PET-OMat-S (machine-learned potential) gives Ir₃Mn in Cmcm (biaxially strained by -2% in the (001) plane) an energy difference ΔE with respect to the unstrained lattice of 18.76 meV/atom and an average in-plane stress (tensile positive) of -11.47 GPa. PET-MAD-S 1.6 (machine-learned potential) gives GePdPt₃Si₃ in Pm (+1.6% (001) biaxial strain, out-of-plane dimension fixed) an energy difference ΔE with respect to the unstrained lattice of 8.159 meV/atom and an average in-plane stress (tensile positive) of 5.196 GPa. LAK gives Heusler Fe₂SnTi (+1% (001) biaxial strain, out-of-plane dimension fixed) an energy difference ΔE with respect to the unstrained lattice of 4.057 meV/atom and an average in-plane stress (tensile positive) of 4.692 GPa. PBE predicts that BaF₆Ge in R-3m (biaxially strained by +1.6% in the (0001) plane) has an energy difference ΔE with respect to the unstrained lattice of 1.961 meV/atom and an average in-plane stress (tensile positive) of 1.334 GPa. PBE gives AuBi₂Mg₄Sb₃ in Pm (-1.2% strain applied along the [100] axis) an energy difference ΔE with respect to the unstrained lattice of 0.277 meV/atom and a uniaxial tensile stress (negative in compression) of -0.252 GPa. PBE predicts that SSiZr in P4/nmm (under uniaxial strain of +1.6% in the [100] direction, other dimensions fixed) has an energy difference ΔE with respect to the unstrained lattice of 3.266 meV/atom and a uniaxial tensile stress (negative in compression) of 3.889 GPa. MACE-MPA-0 (machine-learned potential) gives half-Heusler AuHoSn (biaxially strained by +2% in the (001) plane) an energy difference ΔE with respect to the unstrained lattice of 8.518 meV/atom and an average in-plane stress (tensile positive) of 2.706 GPa. r2SCAN predicts that La₃NbO₇ in Cmcm (-3.6% (001) biaxial strain, out-of-plane dimension fixed) has an energy difference ΔE with respect to the unstrained lattice of 42.96 meV/atom and an average in-plane stress (tensile positive) of -13.55 GPa.